{"formula": "GeSb3", "sg": "R-3m", "xc": "r2SCAN+rVV10", "N(EF) with SOC [per eV per atom]": 0.35}